As1 Fe1 Ti1 in I4/mmm, #139, double counting: fixed, kelvin: 600 | PBEsol+DMFT at 600 K with a fixed double counting, paramagnetic | DMFT-calculated electronic gap of the paramagnet 0.0 eV | maximum persistent local moment μ_loc (one Cartesian component, paramagnetic DMFT) 1.8 μB | max. local √⟨m_z²⟩ (DMFT) 2.27 μB
NiAs-type manganese antimonide in P63/mmc, #194, double counting: fixed, kelvin: 600 | PBEsol+DMFT at 600 K with a fixed double counting, paramagnetic | DMFT-calculated electronic gap of the paramagnet 0.0 eV | maximum persistent local moment μ_loc (one Cartesian component, paramagnetic DMFT) 3.4 μB | max. local √⟨m_z²⟩ (DMFT) 3.57 μB
Co2 Ge2 La1 in I4/mmm, #139, double counting: fixed, kelvin: 600 | PBEsol+DMFT at 600 K with a fixed double counting, paramagnetic | DMFT-calculated electronic gap of the paramagnet 0.0 eV | m*/m_band (DMFT) 1.7 | DMFT Sommerfeld coefficient C_el/T per formula unit 28.9 mJ/(mol K²) | maximum persistent local moment μ_loc (one Cartesian component, paramagnetic DMFT) 0.4 μB | max. local √⟨m_z²⟩ (DMFT) 1.46 μB
Cl7 Cs1 Cu2 K2 in Ccce, #68, double counting: following, kelvin: 600 | PBEsol+DMFT at 600 K, paramagnetic | DMFT-calculated electronic gap of the paramagnet 0.0 eV | m*/m_band (DMFT) 1.1 | DMFT Sommerfeld coefficient C_el/T per formula unit 6.4 mJ/(mol K²) | maximum persistent local moment μ_loc (one Cartesian component, paramagnetic DMFT) 0.1 μB | max. local √⟨m_z²⟩ (DMFT) 0.53 μB
Mn1 Na2 O4 Ru1 in C2/m, #12, double counting: following, kelvin: 1200 | PBEsol+DMFT at 1200 K, paramagnetic | DMFT-calculated electronic gap of the paramagnet 0.4 eV | maximum persistent local moment μ_loc (one Cartesian component, paramagnetic DMFT) 4.8 μB | max. local √⟨m_z²⟩ (DMFT) 4.81 μB
Co1 K2 P2 in Cmcm, #63, j: 0.44, double counting: fixed, kelvin: 600 | PBEsol+DMFT at 600 K with J = 0.44 eV and a fixed double counting, paramagnetic | DMFT-calculated electronic gap of the paramagnet 0.0 eV | m*/m_band (DMFT) 3.4 | DMFT Sommerfeld coefficient C_el/T per formula unit 51.0 mJ/(mol K²) | maximum persistent local moment μ_loc (one Cartesian component, paramagnetic DMFT) 0.7 μB | max. local √⟨m_z²⟩ (DMFT) 1.36 μB
Ba2 Co1 O3 in P-1, #2, double counting: following, kelvin: 600 | PBEsol+DMFT at 600 K, paramagnetic | DMFT-calculated electronic gap of the paramagnet 3.0 eV | maximum persistent local moment μ_loc (one Cartesian component, paramagnetic DMFT) 2.8 μB | max. local √⟨m_z²⟩ (DMFT) 2.85 μB
Sr2CoN2 in I4/mmm, double counting: following, kelvin: 600 | PBEsol+DMFT at 600 K, paramagnetic | DMFT-calculated electronic gap of the paramagnet 1.8 eV | maximum persistent local moment μ_loc (one Cartesian component, paramagnetic DMFT) 2.7 μB | max. local √⟨m_z²⟩ (DMFT) 2.83 μB
CaFeO3 in Pnma, double counting: following, kelvin: 600 | PBEsol+DMFT at 600 K, paramagnetic | DMFT-calculated electronic gap of the paramagnet 0.0 eV | maximum persistent local moment μ_loc (one Cartesian component, paramagnetic DMFT) 3.7 μB | max. local √⟨m_z²⟩ (DMFT) 3.91 μB
Fe2 O7 Sr4 in C2/m, #12, double counting: following, kelvin: 600 | PBEsol+DMFT at 600 K, paramagnetic | DMFT-calculated electronic gap of the paramagnet 2.6 eV | maximum persistent local moment μ_loc (one Cartesian component, paramagnetic DMFT) 4.6 μB | max. local √⟨m_z²⟩ (DMFT) 4.67 μB
C2 Mn6 Nb1 Ta5 in I41md, #109, double counting: fixed, kelvin: 600 | PBEsol+DMFT at 600 K with a fixed double counting, paramagnetic | DMFT-calculated electronic gap of the paramagnet 0.0 eV | m*/m_band (DMFT) 2.5 | DMFT Sommerfeld coefficient C_el/T per formula unit 141.2 mJ/(mol K²) | long-time μ_loc (DMFT) 1.6 μB | DMFT local moment μ_loc (instantaneous) 2.59 μB
Co1 Hg2 Pd3 Se6 in P-3m1, #164 | PBEsol+DMFT at 600 K with a fixed double counting, paramagnetic | DMFT-calculated electronic gap of the paramagnet 0.0 eV | m*/m_band (DMFT) 1.2 | DMFT Sommerfeld coefficient C_el/T per formula unit 15.9 mJ/(mol K²) | max. local √⟨m_z²⟩ (DMFT) 1.42 μB | maximum persistent local moment μ_loc (one Cartesian component, paramagnetic DMFT) 0.4 μB
Ga3 Mn1 Ti4 in I4/mcm, #140, double counting: fixed, kelvin: 600 | PBEsol+DMFT at 600 K with a fixed double counting, paramagnetic | DMFT-calculated electronic gap of the paramagnet 0.0 eV | maximum persistent local moment μ_loc (one Cartesian component, paramagnetic DMFT) 2.4 μB | max. local √⟨m_z²⟩ (DMFT) 3.02 μB
CsRbPd2Cl6 in Fm-3m, double counting: following, kelvin: 600 | PBEsol+DMFT at 600 K, paramagnetic | DMFT-calculated electronic gap of the paramagnet 0.0 eV | m*/m_band (DMFT) 1.3 | DMFT Sommerfeld coefficient C_el/T per formula unit 6.6 mJ/(mol K²) | maximum persistent local moment μ_loc (one Cartesian component, paramagnetic DMFT) 0.2 μB | max. local √⟨m_z²⟩ (DMFT) 1.03 μB
Ba2MnO3 in P-1, double counting: following, kelvin: 600 | PBEsol+DMFT at 600 K, paramagnetic | DMFT-calculated electronic gap of the paramagnet 3.7 eV | maximum persistent local moment μ_loc (one Cartesian component, paramagnetic DMFT) 4.7 μB | max. local √⟨m_z²⟩ (DMFT) 4.77 μB
Co2 Fe2 O11 Sr5 in I4/mmm, #139, double counting: following, kelvin: 600 | PBEsol+DMFT at 600 K, paramagnetic | DMFT-calculated electronic gap of the paramagnet 1.8 eV | maximum persistent local moment μ_loc (one Cartesian component, paramagnetic DMFT) 4.6 μB | max. local √⟨m_z²⟩ (DMFT) 4.65 μB